Simulation summary

crystal, symmetry, method, result
Ir2Pt3P10, P21/c, HSE06 hybrid DFT, calculated lowest direct bandgap 1.66 eV; calculated energy gap including spin-orbit interaction 1.46 eV
CaPd3O6, Cmmm, HSE06 hybrid DFT, ΔEf -0.97 eV atom⁻¹
HgGaAlGeAs4(103) surface, P-421m, r2SCAN meta-GGA, surface formation energy 0.65 J m⁻²
AgSiTe3, P-31m, r2SCAN+D4, calculated bandgap 0.00 eV